Computed values

r²SCAN predicts that an O atom (bonded to 2 In and 1 Ga at 1.84 to 2.18 Å) in amorphous In-Ga oxide (In:Ga = 1:2) (defect-free, quenched sample 8) (remark: such values missed their lab check; a learned potential made the glass) has a C_Q(¹⁷O) of 5.84 MHz and an asymmetry ηQ of the quadrupole coupling tensor of 0.20.
r²SCAN predicts that diffusion of the pair of substitutional Zr and a vacancy on Ru sites along the Σ3 (112)[1-10] symmetric tilt grain boundary in CsCl-type RuAl (remark: not checked against measurements; a path might leave an antisite behind) has an Em along [1-10] of 2.76 eV, an Em along [11-1] of 3.95 eV, a lowest-direction migration energy relative to bulk of 0.23 eV and a migration barrier in the easiest direction minus the bulk's, plus the segregation energy of -0.98 eV.
HSE06-D3(BJ)//r2SCAN+rVV10 predicts that the reaction Ca* + F* + HCOOH(g) → Ca(HCOO)* + HF(g) at a top Ca atom (originally bonded to 7 F) on CaF2(111) (1.52 nm² cell) (remark: not checked against measurements) has an energy change on ligand uptake of 0.06 eV.
r2SCAN + harmonic transition-state theory gives Si3≡C• hollow-site adatom near the SiO2/4H-SiC interface, polar faces, model 3 (0.5 Å into the amorphous SiO2 from interface 1, the Si face, (0001), of 4H-SiC against SiO2, total charge 0, reaction: C-H → H in one of that atom's back bonds) (remark: one path at one site in one model; only H's modes are counted, with one too many at the saddle; no tunnelling; the same calculation in HSE06 missed its lab check) a kH/kD for the forward reaction at 125 °C of 0.8, a kH/kD for the forward reaction at 400 °C of 0.9, a hydrogen-to-deuterium isotope effect on the backward reaction rate at 125 °C of 1.4 and a hydrogen-to-deuterium isotope effect on the backward reaction rate at 400 °C of 1.1.
transition-state theory on r2SCAN+rVV10 predicts that the reaction Si-O + CH3OH → Si-OCH3 + H-O of one molecule with one Si-O bond in P-doped amorphous SiO2 (PSG) with eight Si atoms for every P atom (simulation cell Si32P4O74) (single typical site: bond length 1.62 Å, Si under attack with 4 O neighbors, departing O with 2 Si neighbors and a bond angle of 131°) (remark: not checked against measurements; the glass is a bond-switching model; no tunnelling or back reaction) has a base-10 logarithm of the ZPE-inclusive rate prefactor in s⁻¹ at 25 °C of 14.3, an intrinsic rate constant at 400 °C with the molecule in place at the bond (log10 of the value in s⁻¹) of -2.4, a log10 of the number of reactions per bond per second at 400 °C when equilibrated with the gas at 1 bar of -9.6, a base-10 logarithm of the ZPE-inclusive rate prefactor in s⁻¹ at 400 °C of 13.5, an intrinsic rate constant at 900 °C with the molecule in place at the bond (log10 of the value in s⁻¹) of 4.1 and a log10 of the number of reactions per bond per second at 900 °C when equilibrated with the gas at 1 bar of -3.8.
HSE predicts that a nearest-neighbor Ge_Si–Na_i pair in alpha-quartz silicon(IV) oxide (spin state with total moment 0 μB for defect charge +1 and 1 μB for defect charge 0, metastable form of the defect at charge +1) (remark: one charge is never the lowest (negative U); one vibration describes it poorly; such barriers missed their lab check, and real ones can be far lower) has a classical activation energy for hole capture at charge 0, from the CC diagram of 1.93 eV.
r2SCAN on HSE06 geometries predicts that a nearest-neighbor Cu_Zn–Li_Zn pair in wurtzite zinc monoxide (P63mc) (charge 0, spin 1, about Cs symmetry, nucleus: O with 1 Cu at 1.85 Å, 2 Zn at 1.97 Å and 1 Li at 2.17 Å, 1.85 Å from the atom with the most spin) (remark: in a test radical the isotropic part was over 25% off the all-electron value) has an isotropic part of the ¹⁷O hyperfine tensor of -23.6 MHz and a ¹⁷O dipolar hyperfine coupling T (A∥ = a_iso + 2T) of -17.0 MHz.
r2SCAN molecular dynamics gives one impact of a neutral 25 eV He atom on clean (100) surface of tungsten (normal incidence, impact parameters 1.18 and 1.79 Å to two top-layer W atoms, slab at 0 K, depth measured from the topmost host atom, positive inward) (remark: one trajectory, not a mean) a change in potential energy ΔU at t = 0.4 fs of 0.05 eV, a change in potential energy ΔU at t = 2.3 fs of 0.18 eV, a change in potential energy ΔU at t = 4.1 fs of 0.50 eV, a change in potential energy ΔU at t = 6 fs of 1.46 eV, a change in potential energy ΔU at t = 8 fs of 5.63 eV and a change in potential energy ΔU at t = 10.3 fs of 8.11 eV.
rev-vdW-DF2 gives atomic H coadsorbed with a pre-existing SiCl adlayer (3.9 nm⁻²) on Si-terminated NbSi2(10-12) (A = 1.53 nm²) a shortest H-Si distance (adsorbate H, surface Si) of 1.66 angstrom and a shortest H-Nb distance (adsorbate H, surface Nb) of 2.03 angstrom.
r2SCAN+rVV10 gives the reaction O-H* + VOCl3 → O-VOCl2* + HCl (first ligand exchange) on hydroxylated α-Al2O3(0001), with 15.3 bridging OH per nm² (1.37 nm² cell) (remark: this method missed its lab check on barriers; a higher saddle may lie on the way; the saddle covers only a later part of the step) an energy barrier measured from the start of the path of 0.29 eV and an ETS − E(separated reactants) of -0.69 eV.
HSE06 on r2SCAN geometries predicts that a Zn atom (bonded to 4 O; 3.98 Å from the defect) at an O vacancy (charge +2; the missing O was bonded to 1 Ga and 2 Zn; nearest metals Zn at 1.8 Å, Ga at 1.9 Å, Zn at 2.2 Å, Ga at 3.1 Å and Zn at 3.4 Å) in amorphous Ga-Zn mixed oxide with a molar Ga-to-Zn ratio of 1:2 (remark: such values missed their lab check; a learned potential made the glass; includes a lasting rearrangement of the glass) has a ⁶⁷Zn quadrupolar coupling constant C_Q of -14.0 MHz.
GGA-PBEsol gives an ordered alloy with Pd substituting for 1 of 16 Cu atoms in copper (Fm-3m) (charge-neutral Cu15Pd supercell (Im-3m) under uniaxial tensile stress along [110]) (remark: not checked against measurements; earlier instabilities weren't tested) an ideal strength in tension (first peak of the true stress vs. strain curve) of 5.57 GPa and a critical engineering strain εc at peak tensile stress of 7.5 %.
r2SCAN on r2SCAN+rVV10 geometries gives a C atom (in C2F3O2; bonded to 2 O and C) of reacted CF3COOH (split into C2F3O2 (on Hf) and H (on O)) on bare, unpassivated (-111) surface of the monoclinic polymorph of HfO2 (coverage = 0.76/nm2) (remark: other products may be lower) a Q_Bader of C (ground state) of 1.78 e.
r2SCAN+rVV10 on r2SCAN geometries gives an interstitial Nb solute atom in hydrogenated amorphous silicon carbonitride SiCN:H (39% H) (charge state 0, averaged over cells) (remark: not checked against measurements; the glass is a bond-switching model; a saddle is unconfirmed; a lower path may be missing; charge or spin leaves the guest in some cells) a migration energy barrier to a distance of 10 Å, referenced to the lowest site of 4.13 eV.
r2SCAN ΔSCF on r2SCAN+rVV10 geometries predicts that a C atom (in C6H14N; bonded to 3 H and C; one of 4 alike) of the adsorbed product of the step SiH3* → SiH2* + H* (earlier: SiH3(NiPr2) dissociates at its bond to NiPr2) on clean TiN(100) (coverage = 0.86/nm2) (remark: not checked against measurements; the product may have lower forms) has an initial-state term of ΔEB(C 1s) relative to C bonded to 3 H and C in gaseous SiH3(NiPr2) (adsorbate-free work function φ added to the surface EB) of -0.45 eV.
PBEsol ΔSCF on r2SCAN+rVV10 geometries gives an O atom (bonded to C; O-C 1.14 Å; one of 3 alike) of intact adsorbed dicobalt hexacarbonyl tert-butylacetylene on pristine (010) facet of Pnma NiSi (smallest lattice constant b) (coverage = 0.44/nm2) (remark: not checked against measurements; the thin slab distorts; the surface is metastable, as it has a lower form; partly dissociated, with a bond stretched by over 18%; a bond of the surface opens; a charge-transfer final state, so the main line may lie higher) a ΔEB(O 1s) + Φ(adsorbate-free surface), relative to gaseous Co2(CO)6(HC≡CtBu), O bonded to C of -2.02 eV.